First-principles data

Ti₃Ir₂In₃ (P6̄2m) was studied in mBEEF, where its D(E) averaged from about 0.2 eV below to about 0.2 eV above EF equals 0.343 states/eV per atom.